Relaxed structures from a DFT study of N on O's site near the interface of amorphous HfO2 on amorphous InGaZn4O7

They can include metastable forms and reference structures, such as a clean host or a free molecule. Learned potentials proposed many of the starting structures, and made any amorphous part.

A periodic cell (Ga22Hf80In22NO313Zn88, charge +1), relaxed in HSE06:
526
Lattice="11 11 0 -11 11 0 0 0 26.5684" pbc="T T T"
O 4.355 8.626 0.124
In 2.581 2.603 0.527
O 2.923 6.481 0.6
O -0.087 7.076 0.586
O 2.972 17.524 0.602
O -0.113 18.069 0.641
In 1.388 13.572 0.81
O -4.657 9.105 0.947
O -1.427 9.51 0.919
Zn 10.968 10.977 0.877
O -6.505 11.282 0.898
O -1.359 20.52 0.941
O 6.71 8.99 0.964
Zn 0.036 10.826 1.024
Zn -3.788 7.198 1.124
O -9.198 9.934 1.096
Zn -5.088 12.89 1.135
Zn -3.682 18.134 1.149
O 1.533 4.306 1.24
O 1.776 9.974 1.333
O -4.864 16.562 1.346
O -4.879 5.596 1.358
Zn 2.794 8.374 1.395
Zn 5.787 12.805 1.448
O 1.321 15.543 1.384
Zn 2.655 19.275 1.417
O 5.078 10.981 1.548
In -3.161 10.474 1.575
In 7.915 10.533 1.655
Zn 4.38 6.072 1.945
O -0.229 12.601 1.996
Zn 4.337 16.943 1.995
Zn 3.22 11.063 2.118
Zn -0.901 7.9 2.193
Zn -7.959 10.956 2.227
Zn -0.921 18.965 2.221
O -0.463 1.254 2.257
O -3.288 12.344 2.416
O -8.389 12.831 2.448
O 2.527 12.871 2.434
Zn 5.455 9.145 2.535
O 7.582 12.43 2.457
O -5.614 14.076 2.547
O 5.25 14.325 2.522
O -2.183 4.086 2.702
Zn -4.159 4.357 2.711
O -2.187 15.07 2.715
Zn -4.17 15.328 2.708
O -2.67 7.285 2.776
O -6.976 7.784 2.77
Zn -5.567 8.976 2.813
Ga -1.79 13.309 2.802
O -2.624 18.238 2.832
Ga -1.875 2.301 2.895
O 4.125 7.813 2.865
Zn 1.441 5.092 3.001
Zn 1.381 16.165 3.158
Zn 0.876 1.921 3.496
O 3.434 5.375 3.553
O 0.091 6.435 3.602
O -4.074 9.917 3.568
O 6.978 9.917 3.611
O 3.366 16.413 3.63
Zn 0.91 12.84 3.689
In -7.287 14.208 3.725
In 3.646 14.192 3.73
O 0.07 17.487 3.707
O -0.772 9.12 3.917
O -6.988 10.487 3.862
O 3.901 10.613 3.996
O -0.773 20.167 3.953
In -2.033 5.701 4.107
In -2.026 16.685 4.132
O 1.646 3.529 4.305
Zn 5.723 11.233 4.371
Zn -5.227 11.339 4.373
O 1.639 14.533 4.394
Zn -2.79 8.733 4.514
Zn 8.172 8.697 4.508
O -1.072 12.841 4.515
O -1.157 1.927 4.625
O -3.975 4.884 4.62
Ga 3.543 6.996 4.609
O 2.136 8.342 4.57
O -3.992 15.87 4.613
O 2.134 19.38 4.581
Ga 0.375 7.877 4.747
Zn -0.84 10.905 4.735
Zn 10.116 10.992 4.653
Ga 3.468 17.979 4.69
Ga 0.349 18.948 4.8
O -9.675 11.352 5.009
O -6.043 13.089 5.045
O 4.963 13.1 5.022
Ga -8.263 10.054 5.132
O 1.223 11.29 5.085
Ga 2.691 10.013 5.167
Zn -4.654 14.362 5.546
Zn 6.313 14.377 5.512
O -5.98 7.45 5.563
O -2.778 7.185 5.668
O 4.994 7.384 5.678
O -2.772 18.174 5.7
Zn 0.999 4.69 5.798
O -1.004 4.988 5.845
Zn 0.988 15.69 5.875
O -1.01 15.946 5.864
Zn -4.545 6.17 6.059
O -2.16 10.35 6.058
O 8.863 10.415 6.074
Zn -1.452 14.044 6.105
Zn -4.535 17.154 6.07
Zn -1.482 3.101 6.159
O 2.369 6.072 6.166
O 2.367 17.099 6.245
O -5.009 10.879 6.331
O 5.96 10.844 6.373
Ga 1.169 1.382 6.567
O 0.056 7.903 6.554
Ga 1.153 12.339 6.641
O 0.051 18.913 6.602
Zn -5.671 8.996 6.727
O -3.248 13.398 6.712
Zn 5.287 8.948 6.811
O -7.661 9.598 6.829
Zn -6.35 12.313 6.795
Zn 4.642 12.304 6.758
O 7.701 13.437 6.773
O 0.479 3.037 6.888
O 3.241 9.475 6.883
Ga -3.329 11.495 6.921
Ga 7.642 11.501 6.92
O 0.461 13.999 6.913
O -5.668 15.516 6.908
O 5.331 15.562 6.899
In -1.575 6.557 7.316
Zn -0.824 9.551 7.339
In -1.582 17.561 7.339
Zn -0.854 20.591 7.347
O 2.821 12.096 7.37
O -8.182 12.177 7.385
Zn 3.67 5.327 7.465
Zn 1.985 7.685 7.522
Zn 3.664 16.283 7.525
O 0.1 0.328 7.649
Zn 1.879 18.61 7.626
O 0.016 11.325 7.678
O -3.377 5.514 8.009
O -3.385 16.521 8.02
O -4.709 8.338 8.323
O 6.252 8.333 8.412
Ga -8.343 10.497 8.438
In 6.56 14.656 8.423
Ga 2.656 10.454 8.484
O -5.783 13.046 8.514
O 5.2 13.03 8.496
In -4.469 14.703 8.475
Zn 0.642 3.917 8.684
O -0.332 5.596 8.727
O -1.666 8.394 8.712
O -3.332 11.25 8.727
O 7.666 11.255 8.731
Zn 0.616 14.886 8.716
O -0.299 16.601 8.715
O -1.632 19.417 8.742
O 3.449 6.897 8.761
O 1.394 9.123 8.813
O 3.43 17.901 8.848
O 1.444 20.134 8.801
O 2.599 4.177 8.919
O 2.588 15.155 8.901
Zn -7.711 13.378 9.218
Zn 3.3 13.358 9.218
Ga 0.244 0.951 9.388
Zn -6.394 8.356 9.448
Ga 0.227 11.919 9.425
In -4.256 6.444 9.625
O 4.171 10.246 9.624
O -6.824 10.263 9.578
Zn -5.272 11.548 9.605
Zn 5.738 11.524 9.591
In -4.254 17.512 9.622
Zn 4.559 8.31 9.667
O -0.305 2.618 9.786
In -3.349 9.345 9.79
In 7.698 9.363 9.824
O -8.96 11.792 9.811
O 2.03 11.798 9.796
O -0.331 13.589 9.807
O 5.331 15.905 10.029
O -5.646 15.953 10.07
In -0.149 8.926 10.231
In -0.069 19.979 10.283
In 3.297 5.57 10.43
O -0.903 10.873 10.366
O 10.115 10.924 10.359
Zn -2.757 12.357 10.434
Zn 8.266 12.362 10.431
O -3.657 14.131 10.419
O 7.366 14.133 10.403
Ga -0.721 5.919 10.465
In 3.29 16.52 10.463
Ga -0.697 16.95 10.456
O -4.947 7.989 10.828
O -2.565 6.106 10.894
O 6.233 8.064 10.927
O -2.541 17.137 10.864
O 4.063 13.105 11.048
O 0.561 18.157 11.015
O 0.479 7.167 11.072
O -4.115 10.996 11.077
O 6.915 11.024 11.089
O -6.952 13.13 11.055
Zn -5.449 14.382 11.397
Zn 5.571 14.356 11.364
O -2.097 8.874 11.467
In -7.668 11.003 11.532
O -2 19.901 11.489
Zn -2.548 4.253 11.641
O 3.742 7.352 11.569
In 3.353 11.025 11.553
Zn -2.558 15.289 11.611
Zn -0.225 2.621 11.75
O -0.526 4.564 11.711
O -0.552 15.574 11.694
Zn -0.231 13.636 11.765
O -9.402 9.833 11.922
O 1.606 9.924 11.977
Zn 2.021 8.056 12.114
O 2.312 15.62 12.089
O 3.712 17.932 12.054
O 2.432 4.741 12.164
Zn -1.549 10.615 12.235
Zn 2.052 18.979 12.164
Zn 9.466 10.649 12.252
O -1.913 12.594 12.278
O 9.093 12.62 12.311
Zn -8.259 13.725 12.4
Zn 2.757 13.694 12.426
Zn -2.703 18.422 12.519
Zn -2.667 7.384 12.556
Ga -5.823 7.951 12.563
Ga 5.179 8.03 12.585
O -6.28 9.732 12.553
O 4.766 9.832 12.633
Zn -4.633 10.79 12.937
O 1.042 1.86 12.955
Zn 6.441 10.825 12.957
O 1.022 12.879 12.988
Zn 0.595 5.48 13.078
Zn 0.567 16.451 13.077
O -5.839 15.014 13.223
O 5.164 15.026 13.172
O -4.44 7.037 13.408
O 6.537 7.04 13.408
O -7.227 11.918 13.461
O 3.717 11.999 13.483
O -2.799 15.102 13.533
O -2.792 4.11 13.565
Zn 3.501 16.127 13.627
O 1.479 7.157 13.732
Zn -9.933 10.87 13.697
Zn 1.061 10.889 13.718
Zn 3.496 4.978 13.84
O -4.445 12.614 13.796
O 6.569 12.639 13.815
Ga -2.722 13.276 13.843
O 1.39 18.13 13.767
O -1.411 6.659 13.889
O -0.782 9.965 13.873
Ga 8.3 13.285 13.903
O -1.459 17.681 13.875
O -0.78 20.987 13.9
Zn -4.487 5.096 13.979
Zn -4.472 16.107 13.953
Zn -0.211 8.12 14.321
O -3.827 9.603 14.287
O 7.22 9.599 14.291
Zn -0.257 19.127 14.348
O 2.949 3.137 14.405
O 2.972 14.243 14.427
O -0.05 4.282 14.618
O 4.52 8.159 14.639
Zn -6.905 10.248 14.602
Zn 4.09 10.302 14.605
O -0.055 15.283 14.64
O -6.464 8.207 14.718
Hf -6.178 13.201 14.709
Hf 4.828 13.264 14.691
O -8.795 9.719 14.882
O 2.223 9.752 14.935
Hf 1.113 2.68 15.013
Hf 1.151 13.71 14.986
O -1.695 12.518 15.163
O 9.333 12.539 15.224
Hf -1.709 5.234 15.346
Hf -1.708 16.279 15.344
Hf 2.61 7.715 15.422
Hf -2.245 10.328 15.374
Hf 8.781 10.338 15.415
O 3.128 16.777 15.442
Hf 2.577 18.724 15.415
Hf -4.482 7.855 15.525
Hf 6.551 7.859 15.514
O 3.073 5.75 15.556
O -3.708 5.913 15.612
O -10.011 11.831 15.573
O 0.977 11.877 15.617
O -3.716 16.899 15.596
O -6.203 11.667 16.04
O 4.795 11.716 16.034
O 0.665 7.936 16.136
O -2.517 8.356 16.114
O -5.938 14.743 16.085
O 5.134 14.793 16.054
O -2.835 3.749 16.229
O -2.787 14.766 16.218
O 0.655 18.947 16.166
O -2.514 19.359 16.155
O -0.728 9.993 16.616
O -3.429 11.445 16.582
O 7.555 11.462 16.583
O -0.716 20.998 16.662
O 1.833 3.305 16.793
O 1.848 14.315 16.814
Hf -9.659 10.275 16.871
Hf 1.328 10.269 16.866
O -5.585 6.577 17.023
O 5.437 6.587 17.013
O -5.105 9.095 17.03
O 5.869 9.133 16.965
O -1.165 6.021 17.125
Hf 3.398 15.638 17.113
O -1.161 17.042 17.114
Hf 3.414 4.587 17.237
O 2.939 8.727 17.205
O -8.073 8.765 17.176
Hf -2.23 13.074 17.194
Hf 8.732 13.081 17.297
Hf -4.381 4.731 17.386
Hf -0.893 8.036 17.442
Hf -4.379 15.703 17.377
Hf -0.869 19.044 17.512
Hf -5.13 11.05 17.693
Hf 5.868 11.109 17.679
O -0.744 3.481 17.938
O -0.733 14.503 18.046
O -9.031 11.713 18.055
O 1.962 11.676 18.09
Hf -6.517 7.924 18.187
Hf 4.553 7.941 18.179
O -0.82 1.04 18.344
O -0.843 12.018 18.3
O -3.735 13.8 18.307
O 2.97 17.224 18.314
O 3.069 6.227 18.442
O 7.299 13.969 18.418
Hf 0.933 2.304 18.538
Hf 0.929 13.288 18.498
O 4.897 15.295 18.492
O 0.364 9.347 18.628
O -6.034 15.264 18.568
O -3.284 16.759 18.702
O 0.421 20.37 18.669
O -3.263 5.859 18.796
O -2.221 8.62 18.936
O -6.278 9.864 18.987
O 4.792 9.892 18.979
O -2.19 19.726 18.987
O 2.478 3.745 19.107
O -3.508 11.219 19.051
O 7.572 11.437 19.058
Hf -1.309 5.066 19.163
O 5.065 12.502 19.171
O 2.338 14.784 19.203
Hf -1.421 16.108 19.162
O -5.897 12.457 19.25
O 0.247 17.797 19.298
O 0.33 6.803 19.364
Hf -1.629 10.585 19.572
Hf 9.395 10.681 19.678
O -5.396 7.359 19.843
O 5.693 7.492 19.874
Hf 1.894 5.608 20.102
Hf -6.786 14.178 20.141
Hf 4.217 14.221 20.056
Hf 1.837 16.661 20.056
Hf -3.315 7.501 20.195
O 0.237 4.355 20.338
Hf -3.766 12.977 20.289
O -2.187 3.651 20.431
Hf 7.709 7.776 20.377
Hf 1.086 8.732 20.371
Hf 7.318 13.074 20.441
O -2.328 14.604 20.373
Hf 1.077 19.784 20.42
O 0.785 1.778 20.497
O 0.65 12.957 20.495
O 2.44 10.264 20.65
Hf -6.605 10.945 20.606
Hf 4.389 10.998 20.56
O 2.733 18.53 20.639
O -8.552 10.262 20.744
O -0.052 15.642 20.72
O 2.713 7.502 20.844
O -1.908 6.333 20.947
O -2.005 12.107 20.852
O -2.053 17.38 20.948
O -0.087 10.322 21.026
O 9.101 12.218 20.969
O -5.049 14.412 21.11
O 5.922 14.52 21.078
O -0.096 21.314 21.142
O 3.351 12.67 21.184
O 3.529 15.944 21.205
O 3.398 4.747 21.328
O -2.56 9.475 21.317
O 8.351 9.601 21.341
O -7.567 12.625 21.335
O -4.776 11.494 21.438
O 6.185 11.563 21.422
Hf -0.679 2.812 21.52
Hf -0.943 13.725 21.53
Hf -6.333 7.369 21.682
Hf 4.738 7.458 21.72
O -6.159 9.394 21.874
O 4.777 9.499 21.909
Hf 1.599 11.715 21.856
Hf -9.346 11.664 22.034
O -4.218 7.835 22.096
O 0.007 7.973 22.061
O -0.063 18.933 22.058
O 6.769 8.042 22.231
O 1.38 16.878 22.317
O 1.247 5.794 22.366
Hf -4.204 9.926 22.529
Hf -0.802 16.856 22.46
O 5.775 5.935 22.58
Hf -0.998 6.135 22.73
Hf 6.647 10.095 22.73
O -3.163 13.53 22.713
O 1.39 2.888 22.783
O -5.45 5.922 22.835
O 7.607 13.489 22.752
Hf -0.971 9.84 22.866
O 1.632 14.104 22.861
O -0.189 12.095 22.951
Hf -4.499 15.133 22.951
Hf 6.425 15.072 23.013
Hf -1.017 20.964 23.012
O -0.154 1.024 23.094
O -0.854 4.101 23.074
O 1.431 9.719 23.089
Hf 2.845 15.538 23.085
Hf 2.608 4.389 23.2
O -9.529 9.683 23.208
O -0.737 14.905 23.188
O -7.505 7.508 23.383
O 3.655 7.486 23.415
Hf 1.629 7.631 23.41
O -2.89 5.494 23.511
O -6.436 14.577 23.535
O -2.742 16.488 23.511
Hf 1.456 18.661 23.467
O -2.67 10.786 23.623
O 8.293 10.938 23.641
O 4.543 14.425 23.609
O -2.011 8.019 23.69
O 2.362 11.918 23.804
O -8.306 11.682 23.941
O -2.091 19.351 23.876
Hf -3.961 7.107 24.136
O -5.265 11.676 24.225
Hf -3.825 18.165 24.164
O 5.698 11.606 24.275
O -4.729 9.009 24.406
O 6.118 8.955 24.541
Hf -3.214 12.529 24.52
Hf 0.478 13.443 24.484
O -0.142 17.624 24.462
Hf 0.372 2.36 24.65
O 0.017 6.768 24.559
Hf -6.842 12.915 24.643
O 2.425 5.766 24.741
Hf 7.624 12.527 24.689
O 2.47 16.634 24.772
Zn -1.944 4.116 24.853
O -0.328 9.738 24.876
Hf 4.004 12.851 24.879
Zn -1.9 15.17 24.889
O -3.962 14.521 24.974
O 7.103 14.622 25.025
O -0.241 20.848 25.001
O 2.363 3.133 25.062
Hf 1.787 10.404 25.073
O -1.503 13.136 25.145
O -1.561 2.114 25.203
O 5.636 6.206 25.238
O 2.097 8.394 25.27
O -5.431 6.278 25.404
Hf -8.981 10.253 25.374
Hf 3.801 18.139 25.379
O 1.717 19.113 25.418
Hf 3.908 7.187 25.454
O 2.332 13.916 25.519
O -0.093 4.193 25.603
Hf -1.136 8.101 25.684
O -0.035 15.116 25.725
Hf -1.092 19.149 25.717
Hf -5.463 10.27 25.841
O 3.628 11.025 25.799
O -7.107 9.069 25.891
O -2.907 7.222 25.968
O -2.795 18.085 25.974
O 0.998 1.037 26.11
Hf 5.537 10.191 26.104
O 0.763 11.923 26.055
N -7.268 11.563 26.25
Zn -5.136 15.531 26.229
Hf 1.074 5.637 26.32
Zn 5.855 15.43 26.329
Hf 1.037 16.712 26.306
O 7.218 11.439 26.399
O -3.937 11.628 26.435
O 5.036 13.634 26.381
O -6.304 13.97 26.42
